With r2SCAN+rVV10, we obtain for a C atom (bonded to H and 2 C, and to Ru of the surface) of intact adsorbed MgCp2 on Ru(0001) with a quarter monolayer of atomic oxygen adsorbed at hcp hollows in a (2×2) arrangement (coverage 0.99 × 10¹⁴ cm⁻²) (remark: partly dissociated, with a bond stretched by over 18%) a bond length C-H of 1.10 Å, a bond length C-C of 1.45 Å, a bond length C-Ru (to the surface) of 2.31 Å and a height above the adsorbate-free surface's top heavy atom of 1.1 Å.
With DFT (r2SCAN), we obtain for an O atom (bonded to 1 In and 3 Zn; 3.68 Å from the defect) at an O vacancy holding one H (charge -1; as H on metal; the missing O was bonded to 1 In, 1 Ga and 2 Zn; nearest metals Ga at 1.9 Å, Zn at 2.0 Å, Zn at 2.3 Å, In at 2.9 Å and Zn at 3.5 Å) in amorphous 1:3:6 indium-gallium-zinc oxide (remark: not checked against measurements; a learned potential made the glass; it may ionize in a larger cell; metals trap two of the electrons, and in HSE06 such forms are almost never as stable as charge +1; without the cell's charged background, about 0.2 eV higher per unit of positive charge; with the core hole its sign may differ) an initial-state O 1s binding-energy shift (relative to its element's mean in the defect-free film) of -0.27 eV and an initial-state O 1s binding-energy shift (relative to the same atom without the defect) of 0.04 eV.
Calculations on tetragonal (P42/nmc) ZrO2 with Si on 3.12% of the cation sites and uncompensated vacancies on 3.12% of the O sites (stress-free, one quasi-random Zr31SiO62 cell) with r2SCAN+rVV10 yield an effective coordination number of Si of 4.0, a mean bond length of Si of 1.673 Å, an effective coordination number of Zr of 6.5, a mean bond length of Zr of 2.153 Å, an effective coordination number of O of 3.2 and a mean bond length of O of 2.120 Å.
With ωB97M-V//r2SCAN+rVV10, we obtain for the etch step (*CH2)(*O)2SiF + HCl(g) → (*O)2SiClF + *CH3 (HCl breaking the Si-C back bond; CH2 in place of one of the site's O neighbours) on hydroxylated α-cristobalite SiO<sub>2</sub>(101) with 4.9 single silanols per nm² (1.63 nm² surface cell) (remark: r2SCAN+rVV10 missed its lab check on barriers) an activation barrier (from the adsorbed state) of 2.48 eV, a transition-state energy (relative to the separated reactants) of 2.05 eV and a reverse barrier of 1.83 eV.
Calculations on an unsupported 6-cation-layer Hf<sub>0.5</sub>Zr<sub>0.5</sub>O<sub>2</sub> (001) slab cleaved from the monoclinic P21/c phase (alternating planes of hafnium and zirconium, uptake of 2 HCl per 27 Å² cell on each face) with r2SCAN+rVV10 (remark: the same calculation in HSE06 missed its lab check; sensitive to the arrangement of H; the k-mesh can miss a band edge) yield an ionisation energy (from the bulk band edge, face with the higher vacuum level) of 9.05 eV and an ionisation energy (from the bulk band edge, face with the lower vacuum level) of 8.89 eV.
Calculations on ZrBr<sub>2</sub> (space group R-3) with rev-vdW-DF2 (remark: not checked against measurements; has imaginary modes; open d shells are described poorly without a U) yield a harmonic free energy of formation at 200 °C (from solid Zr and Br2 gas at 1 bar) of -1.205 eV/atom, a harmonic free energy of formation at 300 °C (from solid Zr and Br2 gas at 1 bar) of -1.152 eV/atom and a harmonic free energy of formation at 400 °C (from solid Zr and Br2 gas at 1 bar) of -1.099 eV/atom.
Calculations on the gas-phase dissociation CrF5⁺ (in loosely held pieces) → CrF4 + F⁺ with ωB97M-V//ωB97X-D3(BJ) (remark: not checked against measurements; a ground state's spin is unsure; spin-contaminated) yield a dissociation energy at 0 K of 5.36 eV.
With r2SCAN + Boltzmann transport with a constant mean free path, we obtain for CaIn (space group I4/mmm) (r²SCAN geometry) (remark: not checked against measurements) a transverse orbital magnetoresistance Δρ/ρ (averaged over three axes, with field times mean free path at 100 T nm) of 1.6 %, a transverse orbital magnetoresistance Δρ/ρ (averaged over three axes, with field times mean free path at 1000 T nm) of 33 %, a longitudinal orbital magnetoresistance Δρ/ρ (averaged over three axes, with field times mean free path at 100 T nm) of 0.72 % and a longitudinal orbital magnetoresistance Δρ/ρ (averaged over three axes, with field times mean free path at 1000 T nm) of 11 %.
Calculations on CH3CHCH2 adsorbed on N-terminated ε-TaN(10-11) with rev-vdW-DF2 yield a shortest bond from adsorbate C to surface Ta of 2.24 Å, a shortest bond from adsorbate H to surface Ta of 2.24 Å, a longest C-H bond length within the adsorbate of 1.13 Å and a longest C-C bond length within the adsorbate of 1.52 Å.
Calculations on adsorbed Si(CH<sub>3</sub>)<sub>2</sub> on Cu(111) with rev-vdW-DF2 yield a net Bader charge on the adsorbate of 0.27 e, a work function change on adsorption (one adsorbate per 0.9 nm²) of -0.64 eV and a highest harmonic wavenumber of the adsorbate of 3016 cm-1.
Calculations on B-site Ti (Ti<sub>B</sub>) in BN (space group F-43m) (1×10²⁰ cm⁻³ of defects in the +1 charge state, neglecting phonon-carrier scattering) with r2SCAN + T-matrix and Boltzmann transport (remark: this method missed its lab check on dopants that give free carriers; the defect's scattering is probably a little low) yield a lattice thermal conductivity at 300 K (with only the defect's force-constant change) of 354 W/(m K).
With hybrid DFT (HSE06), we obtain for Gd,Ti-codoped polar orthorhombic (Pca2_1) Hf<sub>0.5</sub>Zr<sub>0.5</sub>O<sub>2</sub> with Gd on 12.5% and Ti on 6.25% of the cation sites and compensating vacancies on 3.12% of the O sites (zero stress, single Hf<sub>13</sub>Zr<sub>13</sub>Gd<sub>4</sub>Ti<sub>2</sub>O<sub>62</sub> SQS, single domain, axis 1 ∥ long axis, axis 3 ∥ P (fluorite reference)) (remark: not checked against measurements; the polar phase is strongly distorted) an elastic constant C44 of 75 GPa, an elastic constant C55 of 64 GPa and an elastic constant C66 of 85 GPa.
With LAK on r2SCAN geometries, we obtain for an O atom (bonded to 2 In, 1 Ga and 1 Zn; 3.69 Å from the defect) at an O vacancy (charge 0; the missing O was bonded to 2 In and 1 Ga; nearest metals In at 1.4 Å, Ga at 1.7 Å, In at 2.2 Å, Ga at 3.7 Å and Ga at 3.7 Å) in amorphous-phase InGaZnO<sub>4</sub> (remark: such values missed their lab check; a learned potential made the glass) a quadrupole coupling C_Q of ¹⁷O of 2.76 MHz.
With r2SCAN+rVV10, we obtain for one Ni atom on free-standing monolayer InSe with one Se vacancy in the upper face (at its deepest site) a height above the sheet's mid-plane of 0.54 Å, a Bader charge of Ni of -0.53 e, a Hirshfeld moment of Ni of 0.00 μB, a net spin moment of 0 μB and a shortest Ni-In distance of 2.45 Å.
With harmonic transition-state theory on optB88-vdW//rev-vdW-DF2, we obtain for the reaction NiCp2* → Ni(Cp)* + (Cp)* on Ni-terminated δ-Ni2Si(100) (axes b < a < c) (remark: the same calculation in rev-vdW-DF2 missed its lab check on barriers; DFT didn't follow the whole path; the saddle is mainly another motion than the bond's breaking) a log10 of the forward rate constant in s⁻¹ (200 °C) of 6.3, a log10 of the forward rate constant in s⁻¹ (300 °C) of 7.5, a log10 of the forward rate constant in s⁻¹ (400 °C) of 8.3, a log10 of the backward rate constant in s⁻¹ (300 °C, per site at unit coverages) of -13.6 and a log10 of the reaction probability per collision from the gas (300 °C) of 0.0.
Calculations on the step in which adsorbed WO(CH<sub>3</sub>)F<sub>3</sub> and adsorbed H react to give adsorbed WOF<sub>3</sub> and adsorbed CH<sub>4</sub> on W(110) with harmonic transition-state theory on RPBE//rev-vdW-DF2 yield a log10 of the forward rate constant in s⁻¹ (200 °C, per site at unit coverages) of 1.7, a log10 of the forward rate constant in s⁻¹ (300 °C, per site at unit coverages) of 3.8, a log10 of the forward rate constant in s⁻¹ (400 °C, per site at unit coverages) of 5.3 and a log10 of the backward rate constant in s⁻¹ (300 °C, per site at unit coverages) of -6.5.
With DFT-PBEsol, we obtain for HfO<sub>2</sub>:C (Pca2₁, C on 3.12% of cation sites) (zero external stress, one special quasi-random Hf<sub>31</sub>CO<sub>64</sub> cell, domain-wall-free switching with interchange of the spacer and polar layers) (remark: the same calculation in r2SCAN+rVV10 missed its lab check; real films switch at far lower fields) an intrinsic coercive field from the path's steepest slope (forward) of 15.4 MV/cm and an intrinsic coercive field from the path's steepest slope (backward) of 9.5 MV/cm.
With vdW-DF2, we obtain for AlMe2Cl adsorbed on bare RuAl(110) (coverage 1.00 per nm², intact) (remark: at best metastable, as a reacted form is lower in r2SCAN+rVV10) a shortest bond from adsorbate Al to surface Ru of 2.75 Å.
With PBE0-D3(BJ), we obtain for the gas-phase reaction Ni(EtCp)2 → Ni(EtCp)(CH3) + cyclo[C(CH2)CHCHCHCH] (remark: the same calculation in ωB97M-V missed its lab check on main-group barriers; a bond opens before this saddle, over an unknown barrier) an activation enthalpy at 298 K (one step) of 270.0 kJ/mol and an activation entropy at 298 K and 1 bar (one step) of 5 J/(mol K).
Calculations on the gas-phase reaction SbF3 → SbF2 + F with CCSD(T)//PBE0-D3(BJ) yield a bond dissociation enthalpy at 298 K of 481.8 kJ/mol.
Calculations on ZrO<sub>2</sub>:Al,Sc (P21/c monoclinic), Al on 6.25% and Sc on 6.25% of cation sites, compensating vacancies on 3.12% of O sites (stress-free, Zr<sub>28</sub>Al<sub>2</sub>Sc<sub>2</sub>O<sub>62</sub> SQS supercell, one configuration) with DFT (r2SCAN) yield a mean static permittivity (at fixed strain) of 20.7, a lowest principal static permittivity (at fixed strain) of 17.3, a middle principal static permittivity (at fixed strain) of 20.8 and a highest principal static permittivity (at fixed strain) of 23.9.
With DFT-PBEsol, we obtain for NaCl-type Al<sub>0.83</sub>Sc<sub>0.17</sub>N with Y substituting 8.33% of the cations (stress-free, Al<sub>36</sub>Sc<sub>8</sub>Y<sub>4</sub>N<sub>48</sub> SQS supercell, one configuration) (remark: the same calculation in HSE06 missed its lab check) a computed band gap (counting any defect levels) of 1.44 eV.
With r2SCAN-D4//ωB97X-D3(BJ), we obtain for the gas-phase dissociation InMe → In + CH3 (remark: not checked against measurements) a bond dissociation energy at 0 K of 2.02 eV.
With DFT (r2SCAN), we obtain for Ni<sub>2</sub>Ga<sub>3</sub> (space group P-3m1) (remark: not checked against measurements) a squared Drude plasma energy (along a) of 35.3 eV² and a squared Drude plasma energy (along c) of 21.2 eV².
Calculations on the gas-phase dissociative ionization e⁻ + ZnMe2(SMe2) → ZnMe(SMe2) + CH3⁺ + 2 e⁻ with ωB97M-V//ωB97X-D3(BJ) (remark: not checked against measurements) yield a thermochemical threshold energy at 0 K of 12.94 eV.
With DFT (LDA), we obtain for HfO<sub>2</sub>:Y,Si (P21/c monoclinic), Y on 12.5% and Si on 6.25% of cation sites, compensating vacancies on 3.12% of O sites (stress-free, Hf<sub>26</sub>Y<sub>4</sub>Si<sub>2</sub>O<sub>62</sub> SQS supercell, one configuration) (remark: not checked against measurements) a mean optical permittivity of 4.72.
With r2SCAN-D4//PBE0-D3(BJ), we obtain for the gas-phase reaction AlCl(OiPr)2 → AlCl(OiPr) + OiPr (remark: not checked against measurements) a bond dissociation enthalpy at 298 K of 451.9 kJ/mol.
With detailed balance with unit sticking on r2SCAN+rVV10//rev-vdW-DF2, we obtain for CH<sub>2</sub>NH* on N/Ti-terminated TiN(100) (remark: the same calculation in rev-vdW-DF2 missed its lab check on binding energies) a log10 of the desorption rate constant in s⁻¹ (200 °C) of 5.0, a log10 of the desorption rate constant in s⁻¹ (300 °C) of 6.9 and a log10 of the desorption rate constant in s⁻¹ (400 °C) of 8.2.
With ωB97M-V//PBE0-D3(BJ), we obtain for gaseous PbEt3 a ground-state spin multiplicity of 2.
With r2SCAN with semicore states, we obtain for an O atom (bonded to 2 In and 2 Zn at 1.97 to 2.35 Å) in amorphous In-Zn oxide (In:Zn = 1:5) (defect-free, quenched sample 2) (remark: such values missed their lab check; a learned potential made the glass) a quadrupole coupling C_Q of ¹⁷O of -2.05 MHz.
With rev-vdW-DF2, we obtain for Hf substituting for one Si atom in the outermost atomic layer of Si-terminated NbSi<sub>2</sub>(10-12) a height of Hf above the clean surface's top atoms of 0.38 Å, a displacement of Hf from the lattice site of 0.59 Å, a distance from Hf to the nearest Si of 2.63 Å, a distance from Hf to the nearest Nb of 2.74 Å, a Bader charge of Hf of 0.72 e and a largest displacement of a host atom of 0.15 Å.
With harmonic transition-state theory on RPBE//rev-vdW-DF2, we obtain for the reaction Ti(CH3)2Cp2* → Ti(cyclo[CCHCHCHCH])(CH3)2(Cp)* + H* on Si-terminated C54-TiSi2(111) precovered with 17.6 Ti per nm² (surface cell area 1.82 nm²) (remark: the program warned about an electronic state; it may split as it lands; the barrier may be too low, as DFT didn't follow the whole path; may be too fast, as any rise to the separated fragments isn't counted) a log10 of the forward rate constant in s⁻¹ (200 °C) of 12.8, a log10 of the forward rate constant in s⁻¹ (300 °C) of 12.9 and a log10 of the forward rate constant in s⁻¹ (400 °C) of 13.0.